{"formula": "Sc- and V-codoped o-ZrO2 (Pca2₁), Sc at 9.38% and V at 9.38% of the cation sublattice", "case": "stress-free, one Zr26Sc3V3O64 SQS, monodomain, 1 = long axis, 3 = polarization direction with fluorite as the nonpolar reference", "xc": "DFT-HSE06", "remark": "not checked against measurements", "d31 [pm/V]": -3.5, "d32 [pm/V]": -1.7, "d15 [pm/V]": -26.2, "d24 [pm/V]": -6.2}
{"formula": "wurtzite-type Al0.67Sc0.33N containing Hf at 12.5% of cation sites and charge-balancing cation vacancies at 4.17% of cation sites", "case": "fully relaxed, single Al24Sc16Hf6N48 SQS, single domain", "xc": "DFT-HSE06", "remark": "the same calculation in r2SCAN+rVV10 missed its lab check", "d31 [pm/V]": -15.6, "d15 [pm/V]": -0.9}
{"formula": "Hf0.5Zr0.5O2 in the polar orthorhombic Pca2_1 structure with Y replacing 6.25% and Sc replacing 6.25% of the cations, charge-balanced by vacancies on 3.12% of the O sites", "case": "stress-free, one Hf14Zr14Y2Sc2O62 SQS, monodomain, 1 = long axis, 3 = polarization direction with fluorite as the nonpolar reference", "xc": "DFT-PBEsol", "remark": "not checked against measurements; the polar phase is strongly distorted", "d31 [pm/V]": 21.2, "d32 [pm/V]": -7.3, "d15 [pm/V]": 8.6, "d24 [pm/V]": 30.8}
{"formula": "Zn-Hf co-doped wurtzite Al0.67Sc0.33N with 8.33% Zn and 8.33% Hf on the cation sites", "case": "fully relaxed, single Al24Sc16Hf4Zn4N48 SQS, single domain", "xc": "DFT (LDA)", "remark": "the same calculation in r2SCAN+rVV10 missed its lab check; uncertain, as one strain is very soft", "d31 [pm/V]": -70.6, "d15 [pm/V]": -1.8}
{"formula": "tellurium-doped HfO2 in the polar Pca2_1 phase, Te on 12.5% of cation sites", "case": "stress-free, one Hf28Te4O64 SQS, monodomain, 1 = long axis, 3 = polarization direction with fluorite as the nonpolar reference", "xc": "DFT (LDA)", "remark": "not checked against measurements", "d31 [pm/V]": -2.5, "d32 [pm/V]": -1.5, "d15 [pm/V]": -3.2, "d24 [pm/V]": 6.0}
{"formula": "Al- and Ta-codoped o-Hf0.5Zr0.5O2 (Pca2₁), Al at 12.5% and Ta at 12.5% of the cation sublattice", "case": "stress-free, one Hf12Zr12Al4Ta4O64 SQS, monodomain, 1 = long axis, 3 = polarization direction with fluorite as the nonpolar reference", "xc": "DFT-r2SCAN", "remark": "not checked against measurements; the polar phase is strongly distorted; uncertain, as one strain is very soft", "d31 [pm/V]": -270.0, "d32 [pm/V]": 32.7, "d15 [pm/V]": -230.6, "d24 [pm/V]": -102.2}
{"formula": "polar orthorhombic (Pca21) ZrO2 with Y on 12.5% of the cation sites and compensating vacancies on 3.12% of the O sites, with the dopants filling adjacent cation planes in turn, normal to the polar phase's b axis", "case": "stress-free, Zr28Y4O62 cell, single domain, axis 1 the long one and 3 along the polarization as counted from fluorite", "xc": "r²SCAN+rVV10", "remark": "not checked against measurements; the polar phase is strongly distorted", "d31 [pm/V]": 1.2, "d32 [pm/V]": -2.9, "d15 [pm/V]": 1.3, "d24 [pm/V]": 13.3}
{"formula": "carbon-doped Hf0.5Zr0.5O2 in the polar Pca2_1 phase, C on 12.5% of cation sites", "case": "stress-free, one Hf14Zr14C4O64 SQS, monodomain, 1 = long axis, 3 = polarization direction with fluorite as the nonpolar reference", "xc": "DFT-HSE06", "remark": "not checked against measurements; uncertain, as one strain is very soft", "d31 [pm/V]": -0.9, "d32 [pm/V]": -3.9, "d15 [pm/V]": -3.5, "d24 [pm/V]": 6.4}
{"formula": "Sb-substituted wurtzite GaN (33.3% cation-site substitution)", "case": "fully relaxed, single Ga32Sb16N48 SQS, single domain", "xc": "DFT-r2SCAN", "remark": "the same calculation in r2SCAN+rVV10 missed its lab check", "d31 [pm/V]": -1.1, "d15 [pm/V]": 3.5}
{"formula": "wurtzite AlN with Ca on 16.7% of the cation sites and Si on 16.7% of the cation sites", "case": "stress-free, one quasi-random Al32Ca8Si8N48 cell, single domain", "xc": "DFT-HSE06", "remark": "the same calculation in r2SCAN+rVV10 missed its lab check", "d31 [pm/V]": -2.4, "d15 [pm/V]": -3.8}
{"formula": "ZrO2 in the polar orthorhombic Pca2_1 structure with La replacing 6.25% and Y replacing 6.25% of the cations, charge-balanced by vacancies on 3.12% of the O sites", "case": "stress-free, one Zr28La2Y2O62 SQS, monodomain, 1 = long axis, 3 = polarization direction with fluorite as the nonpolar reference", "xc": "DFT-PBEsol", "remark": "not checked against measurements; the polar phase is strongly distorted", "d31 [pm/V]": 17.0, "d32 [pm/V]": -9.1, "d15 [pm/V]": 8.3, "d24 [pm/V]": 28.2}
{"formula": "Al- and V-codoped o-ZrO2 (Pca2₁), Al at 9.38% and V at 9.38% of the cation sublattice", "case": "stress-free, one Zr26Al3V3O64 SQS, monodomain, 1 = long axis, 3 = polarization direction with fluorite as the nonpolar reference", "xc": "r²SCAN+rVV10", "remark": "not checked against measurements; the polar phase is strongly distorted; uncertain, as one strain is very soft", "d31 [pm/V]": -10.5, "d32 [pm/V]": -6.0, "d15 [pm/V]": -24.5, "d24 [pm/V]": 19.5}
{"formula": "B-substituted wurtzite GaN (16.7% cation-site substitution)", "case": "fully relaxed, single Ga40B8N48 SQS, single domain", "xc": "DFT-HSE06", "remark": "the same calculation in r2SCAN+rVV10 missed its lab check", "d31 [pm/V]": -0.9, "d15 [pm/V]": -1.9}
{"formula": "Sb-substituted wurtzite GaN (25% cation-site substitution)", "case": "fully relaxed, single Ga36Sb12N48 SQS, single domain", "xc": "DFT-PBEsol", "remark": "the same calculation in r2SCAN+rVV10 missed its lab check; the gap is narrow, which makes responses unsure", "d31 [pm/V]": 2.1, "d15 [pm/V]": -3.2}
{"formula": "La:HfO2 (polar Pca2_1, 12.5% cation substitution, dopants clustered on adjacent sites, compensating vacancies on 3.12% of O sites)", "case": "cell and ions relaxed to zero stress, Hf28La4O62 cell, single-domain state, 1 along the long axis, 3 along P measured from the fluorite phase", "xc": "DFT-r2SCAN", "remark": "not checked against measurements; the polar phase is strongly distorted; uncertain, as one strain is very soft", "d31 [pm/V]": -1.4, "d32 [pm/V]": -2.1, "d15 [pm/V]": 4.8, "d24 [pm/V]": 20.3}
{"formula": "ZrO2 in the polar orthorhombic Pca2_1 structure with Al replacing 3.12% and Ga replacing 3.12% of the cations, charge-balanced by vacancies on 1.56% of the O sites", "case": "stress-free, one Zr30AlGaO63 SQS, monodomain, 1 = long axis, 3 = polarization direction with fluorite as the nonpolar reference", "xc": "r²SCAN+rVV10", "remark": "not checked against measurements", "d31 [pm/V]": -3.2, "d32 [pm/V]": -4.4, "d15 [pm/V]": -4.3, "d24 [pm/V]": 16.7}